First-principles data

r2SCAN meta-GGA predicts that the strontium magnesium mercury arsenide Sr2MgHgAs4 [I-4m2] has a calculated density of 5.863 g/cc, an average nearest-neighbor distance ⟨dNN⟩ of 2.905 angstrom, a unit-cell parameter a of 4.171 angstrom, a c of 22.79 angstrom and an average distance from the Sr site to its 8 nearest neighbors of 3.259 angstrom.

r2SCAN meta-GGA predicts that Al2TeS [P4/mmm] has a calculated density of 4.133 g/cc, an average nearest-neighbor distance ⟨dNN⟩ of 2.776 angstrom, a unit-cell parameter a of 3.931 angstrom, a c of 5.553 angstrom and an average distance from the Al site to its 6 nearest neighbors of 2.779 angstrom.

r2SCAN meta-GGA gives ScInSe2O8 [P-3m1] a calculated density of 3.600 g/cc, an average nearest-neighbor distance ⟨dNN⟩ of 1.796 angstrom, a unit-cell parameter a of 5.521 angstrom, a c of 7.786 angstrom and an average distance from the In site to its 12 nearest neighbors of 3.151 angstrom.

r2SCAN meta-GGA gives the scandium oxide ScO3 [Cmcm] a calculated density of 3.915 g/cc, an average nearest-neighbor distance ⟨dNN⟩ of 1.675 angstrom, a unit-cell parameter a of 3.684 angstrom, a length of lattice vector b of 10.78 angstrom, a c of 3.972 angstrom and an average distance from the Sc site to its 4 nearest neighbors of 2.154 angstrom.

DFT (PBEsol) predicts that the hafnium palladium platinum germanide Hf2PdPtGe2 [Pmc21] has a calculated density of 13.50 g/cc, an average nearest-neighbor distance ⟨dNN⟩ of 2.584 angstrom, a unit-cell parameter a of 3.932 angstrom, a length of lattice vector b of 7.640 angstrom, a c of 6.582 angstrom and an average distance from the Hf site to its 15 nearest neighbors of 3.064 angstrom.

r2SCAN+D3(BJ) gives W2S3Se [R3m] (R3m order with 15% unlike pairs) a calculated density of 8.088 g/cc, an average nearest-neighbor distance ⟨dNN⟩ of 2.436 angstrom, a unit-cell parameter a of 3.200 angstrom and a c of 75.42 angstrom.

DFT (PBEsol) predicts that Co2Ni intermetallic [P-3m1] has a calculated density of 9.420 g/cc, an average nearest-neighbor distance ⟨dNN⟩ of 2.427 angstrom, a unit-cell parameter a of 2.447 angstrom, a c of 6.002 angstrom and an average distance from the Ni site to its 12 nearest neighbors of 2.456 angstrom.

r2SCAN meta-GGA gives Rh6ZnPt intermetallic [Cmmm] a calculated density of 13.14 g/cc, an average nearest-neighbor distance ⟨dNN⟩ of 2.681 angstrom, a unit-cell parameter a of 5.392 angstrom, a length of lattice vector b of 7.638 angstrom, a c of 5.385 angstrom and an average distance from the Zn site to its 12 nearest neighbors of 2.692 angstrom.

r2SCAN meta-GGA predicts that the barium rhodium iridium silicide BaRhIrSi2 [I-4m2] has a calculated density of 7.885 g/cc, an average nearest-neighbor distance ⟨dNN⟩ of 2.585 angstrom, a unit-cell parameter a of 4.117 angstrom and an average distance from the Rh site to its 4 nearest neighbors of 2.367 angstrom.

r2SCAN meta-GGA gives RbIrPO6 [P312] a calculated density of 5.121 g/cc, an average nearest-neighbor distance ⟨dNN⟩ of 1.864 angstrom, a unit-cell parameter a of 4.888 angstrom, a c of 6.341 angstrom and an average distance from the P site to its 6 nearest neighbors of 1.710 angstrom.

DFT (PBEsol) predicts that Y2CrNiGe4 [Amm2] (remark: not the ground state) has a calculated density of 6.627 g/cc, an average nearest-neighbor distance ⟨dNN⟩ of 2.522 angstrom, a unit-cell parameter a of 4.198 angstrom, a length of lattice vector b of 4.091 angstrom, a c of 16.90 angstrom and an average distance from the Cr site to its 5 nearest neighbors of 2.441 angstrom.

r2SCAN meta-GGA predicts that BaPdMnGa intermetallic [R3m] has a calculated density of 6.117 g/cc, an average nearest-neighbor distance ⟨dNN⟩ of 2.756 angstrom, a unit-cell parameter a of 4.483 angstrom, a c of 17.23 angstrom and an average distance from the Mn site to its 6 nearest neighbors of 2.658 angstrom.